DFT results

HSE run on orthorhombic Cu2FeGeSe4 [Fmm2], Co_Cu defect, 1 out of 8 finished: net spin moment of the cell = 2 μB, largest spin moment on one atom = 3.421 μB